Simulation summary

With PBEsol, we obtain for a (11-20)-oriented surface of rhombohedral vanadium gallium carbide V2GaC (No. 166) (4.4 Å film) an electronic DOS in a window of about ±0.2 eV centered on the Fermi energy of 0.540 states/eV per atom. With r²SCAN, we obtain for a (0001) film of Mn3Fe (about 12 Å thick ({0001} on the underlying hexagonal axes), with Ni for the outermost Fe) an electronic DOS in a window of about ±0.2 eV centered on the Fermi energy of 1.258 states/eV per atom.